Simulation summary

## (110)-oriented PdCu₄Zn₅ surface (P4/mmm, #123), 8.3 Å thin film
MACE-MPA-0 (machine-learned potential) results
remark: doubtful: the cells may differ in a second way, such as a distortion that only some of them made, so their differences needn't come from the stated change
surface formation energy: 1.0 J/m²

## (112̄0)-oriented PbRuTeO₆ surface (P312, #149), 5.3 Å thin film
MACE-MPA-0 (machine-learned potential) results
surface formation energy: 0.4 J/m²

## BaCaF2 (R-3m), (10-10) surface, 3.8 Å film
SOGGA results
remark: doubtful: it includes the strain energy of another functional's geometry
surface formation energy: 0.5 J/m²

## (100)-oriented Mg₂YGa₄ surface (C2/c, #15), 8.1 Å thin film
GAM results
remark: doubtful: it includes the strain energy of another functional's geometry
surface formation energy: 1.0 J/m²

## HfZrAsP (P-6m2), (11-20) surface, 7.4 Å film
PBEsol results
surface formation energy: 1.9 J/m²

## (112̄0)-oriented Ni₂AgAl₃ surface (P3m1, #156), 8.3 Å thin film
PET-OMat-S (machine-learned potential) results
surface formation energy: 1.2 J/m²

## (110)-oriented YTi₂Co₃ surface (P4/mmm, #123), 8.4 Å thin film
HSE06 results
remark: doubtful: it includes the strain energy of another functional's geometry
surface formation energy: 1.8 J/m²

## (112̄0)-oriented MgZn₂SSe₂ surface (P3m1, #156), 6.0 Å thin film
HSE06 results
surface formation energy: 0.4 J/m²

## (100)-oriented TiRu₄Ge₃ surface (I4/mmm, #139), 4.2 Å thin film
MACE-MPA-0 (machine-learned potential) results
surface formation energy: 1.6 J/m²

## (101)-oriented SrCo₂N₂ surface (I4/mcm, #140), 12.1 Å thin film
PBEsol+U results
remark: doubtful: it includes the strain energy of another functional's geometry
surface formation energy: 1.3 J/m²

## (001)-oriented MgGeN₂ surface (P2₁/c, #14), 8.3 Å thin film
PET-OMat-S+D3(BJ) (machine-learned potential) results
surface formation energy: 2.1 J/m²

## (101̄0)-oriented TaNiGa surface (P6̄2m, #189), 21.7 Å thin film
HISS results
remark: doubtful: it includes the strain energy of another functional's geometry
surface formation energy: 3.0 J/m²

## ZrTi5C6 (C2/m), (010) surface, 4.6 Å film
r2SCAN+SOC results
remark: doubtful: it includes the strain energy of another functional's geometry
surface formation energy: 3.9 J/m²

## (001)-oriented HfZr₂Rh₃ surface (Immm, #71), 14.9 Å thin film
SCAN+rVV10 results
remark: doubtful: it includes the strain energy of another functional's geometry
surface formation energy: 1.9 J/m²

## (100)-oriented BaSrCdAs₂ surface (Cmc2₁, #36), 9.0 Å thin film
r2SCAN+D3(BJ)-ATM results
surface formation energy: 1.0 J/m²

## (100)-oriented CaIrGa₃ surface (I4mm, #107), 4.2 Å thin film
r2SCAN+SOC results
remark: doubtful: it includes the strain energy of another functional's geometry
surface formation energy: 1.0 J/m²

## HfMn4P2 (P42/mnm), (100) surface, 10.1 Å film
PET-OMat-S (machine-learned potential) results
surface formation energy: 2.3 J/m²

## (110)-oriented V₃Ni₂ surface (I4/mmm, #139), 3.5 Å thin film
r2SCAN results
surface formation energy: 2.8 J/m²

## RbHg2InTe4 (I222), (010) surface, 13.2 Å film
PET-MAD-S 1.6 (machine-learned potential) results
surface formation energy: 0.1 J/m²

## (100)-oriented MgNi₂Si₂ surface (I4/mmm, #139), 9.5 Å thin film
MACE-MPA-0 (machine-learned potential) results
surface formation energy: 1.3 J/m²

## (101)-oriented ThCr2Si2-type BaRu₂As₂ surface, 7.8 Å thin film
vdW-DF results
remark: doubtful: it includes the strain energy of another functional's geometry
surface formation energy: 1.2 J/m²

## (0001)-oriented CaMg₃Cu₃ surface (P6₃/m, #176), 8.4 Å thin film
HSE06 results
remark: doubtful: it includes the strain energy of another functional's geometry
surface formation energy: 0.8 J/m²

## (112̄0)-oriented YAuSi surface (P6₃mc, #186), 10.6 Å thin film
r2SCAN results
surface formation energy: 1.5 J/m²

## (110)-oriented BaSrTe₂ surface (P4/mmm, #123), 6.8 Å thin film
LDA results
remark: doubtful: it includes the strain energy of another functional's geometry
surface formation energy: 0.4 J/m²

## VRh2Pt (Ama2), (100) surface, 8.6 Å film
MS1 results
remark: doubtful: it includes the strain energy of another functional's geometry
surface formation energy: 2.4 J/m²

## (112̄0)-oriented CuTiGe surface (P6₃mc, #186), 6.1 Å thin film
HSE06 results
remark: doubtful: it includes the strain energy of another functional's geometry
surface formation energy: 1.7 J/m²

## SrAuAs (P63/mmc), (11-20) surface, 8.9 Å film
TM results
remark: doubtful: it includes the strain energy of another functional's geometry
surface formation energy: 0.9 J/m²

## (100)-oriented YScSb₂ surface (Pmmn, #59), 8.4 Å thin film
HSE06 results
remark: doubtful: it includes the strain energy of another functional's geometry
surface formation energy: 1.1 J/m²

## (010)-oriented Rb₂TlBr₃ surface (Immm, #71), 10.1 Å thin film
MACE-MPA-0 (machine-learned potential) results
surface formation energy: 0.1 J/m²

## (112̄0)-oriented KNaPH surface (P3m1, #156), 7.4 Å thin film
LDA results
remark: doubtful: it includes the strain energy of another functional's geometry
surface formation energy: 0.4 J/m²

## (110)-oriented Tl₂ReCl₂Br₄ surface (C2/m, #12), 23.0 Å thin film
HSE06 results
remark: not the ground state
surface formation energy: 0.0 J/m²

## (112̄0)-oriented ZnInPS surface (R3m, #160), 16.0 Å thin film
LDA results
remark: doubtful: it includes the strain energy of another functional's geometry
surface formation energy: 0.6 J/m²